Computed values

RPBE//rev-vdW-DF2 predicts that the reaction IrF* → Ir* + F* on Al/Ir-terminated IrAl(110) precovered with 15.6 Al per nm² (1.02 nm² surface supercell) (remark: the surface itself rearranges; no saddle, as the path falls straight to the products) has a ΔE from the separately adsorbed products to the top of the proposed path of 1.19 eV.
HSE06 ΔSCF on r²SCAN+rVV10 geometries gives a C atom (bonded to 3 C and Al; one of 3 alike) of intact adsorbed Al(tBu)3 on α-cristobalite SiO<sub>2</sub>(101) surface with 4.9 single silanol groups per nm² (adsorbed at an areal density of 0.61/nm²) (remark: its lab check passed, but had no case like this) a binding energy E<sub>b</sub> of the carbon 1s level with respect to the vacuum level of the surface without adsorbates (calibrated to one measured line) of 288.64 eV.
RPBE predicts that diffusion of the Al self-interstitial along the coincidence interface of RuAl(110) with Ti(0001) (matched at 10:18 surface cells, rotated by 5.3°, Ti strained by -2.2% and -4.2%) (remark: the same calculation in r2SCAN missed its lab check; an idealized interface; metastable, as the host can rebuild around the defect; a path might leave an antisite behind; may depend on the cell's width; the defect's lowest form includes an antisite, and might come apart) has an excess migration barrier over bulk for the easiest direction of 1.64 eV and a migration barrier in the easiest direction minus the bulk's, plus the segregation energy of -0.16 eV.
ωB97X-D3(BJ) gives the gas-phase protolysis MoO2(acac)2 + HCl → MoO2(acac)Cl + Hacac (Hacac: acetylacetone (enol), acac: acetylacetonate) a ΔS<sub>rxn</sub> at 298 K and 1 bar of 54.7 J/(mol K) and a zero-point energy correction to the reaction enthalpy of 11.2 kJ/mol.
HSE06 on r²SCAN geometries predicts that 4H-SiC (space group P6₃mc) in which V replaces 2.78% of the C atoms (1.3×10²¹ cm⁻³) (neutral dopants in a periodic cell, on a hexagonal site adjacent to 4 Si, pure-host r2SCAN lattice, site symmetry m, spin-orbit coupling excluded) (remark: not checked against measurements; another form is close in energy, and other methods may prefer it) has a calculated mean energy of the third-lowest minority-spin impurity band in the gap (above the valence band edge) of 1.84 eV, a calculated bottom of the third-lowest minority-spin impurity band in the gap (above the valence band edge) of 1.72 eV, a calculated top of the third-lowest minority-spin impurity band in the gap (above the valence band edge) of 1.90 eV, a filling of the third-lowest minority-spin impurity band in the gap of 100 %, a share on V of the third-lowest minority-spin impurity band in the gap of 59 % and a share on V's neighbors of the third-lowest minority-spin impurity band in the gap of 14 %.
LAK on r²SCAN geometries predicts that an In atom (bonded to 5 O; 2.50 Å from the defect) at interstitial H (charge -1; as a hydroxyl; nearest metals Ga at 2.3 Å, In at 2.5 Å, In at 2.5 Å, In at 2.8 Å and Ga at 3.1 Å) in amorphous indium-gallium oxide (1:2 In:Ga) (remark: such values missed their lab check, which had only other elements; a learned potential made the glass; metals trap two of the electrons, and in HSE06 such forms are almost never as stable as charge +1; includes a lasting rearrangement of the glass) has a C_Q(¹¹⁵In) of 212 MHz.
r²SCAN+rVV10 predicts that zinc blende ZnO with Li on 4.17% of the cation sites and B on 4.17% of the cation sites (stress-free, one quasi-random Zn44Li2B2O48 cell) (remark: the same calculation in HSE06 missed its lab check) has a calculated bandgap energy (counting any defect levels) of 1.17 eV.
HSE06//r²SCAN+rVV10 gives the removal of one surface atom as SiF4(g) on F-substituted H/4H-SiC(000-1) (one H atop each outermost C, 6.1 H per nm² replaced) (surface unit cell of 0.98 nm²) (remark: not checked against measurements; a rebuilt layer, which a real surface needn't reach; an upper bound; on the hexagonally stacked one of this polytype's two terraces) a ΔE<sub>removal</sub> at the most favorable site found, with any ligands drawn from the surface of 8.61 eV.